Calculated properties

Compound & Space group & System & Functional & Remark & Result \\
\hline
substitutional Mg on the Zr site in amorphous Cu$_{50}$Zr$_{50}$ & - & mean over sites & DFT-r2SCAN & a learned potential made the glass & Bader partial charge of magnesium 1.52 e; atomic volume of Mg from Bader analysis 6.2 Å^3; m_Mg 0 μB; nearest-neighbor distance of Mg 2.68 Å \\
monoclinic HfO$_2$ & - & Sn$_{Hf}$-Mg$_{Hf}$ pair, charge -2, atom: Mg with 7 O at 2.01 to 2.51 Å, part of the defect & DFT-r2SCAN & - & net Bader charge on Mg in the ground state 1.71 e \\
Ni2Al3 & P-3m1 & Mg on Ni's site & DFT-r2SCAN & - & partial charge on magnesium from Bader analysis 1.49 e; Mg site moment, m(Mg) 0 μB; defect relaxation volume 12.3 Å^3; closest Mg-Al contact 2.55 Å; closest Mg-Ni contact 2.68 Å \\
wurtzite GaN & P6$_3$mc & Mg$_{Ga}$-F$_{N}$ pair, charge -1, atom: Mg with 1 F at 1.91 Å and 3 N at 2.00 to 2.02 Å, part of the defect & DFT-r2SCAN & - & net Bader charge on Mg in the ground state 1.63 e \\